{"formula": "Mg at the Σ13 (31-40)[0001] symmetric tilt grain boundary in hcp Ru", "case": "one segregated atom for every 0.83 nm² of boundary", "xc": "DFT-r2SCAN", "remark": "this method missed its lab check", "segregation energy from a substitutional site in bulk Ru (negative if bound) (most stable site) [eV]": -1.30}